Simulation summary

With HSE, we obtain for LaHfSbO6 (P312) (-1% biaxial strain in the (11-20) plane) a calculated electronic band gap of 5.25 eV.
With r²SCAN, we obtain for Cr2CdC (R3m) (on the lattice of Cr2AlC) a calculated electronic band gap of 0.00 eV.